{"formula": "RuAgCu2", "sg": "P2/m", "xc": "PBEsol", "⟨d⟩ from the Ru site to its 12 NNs [Å]": 2.668}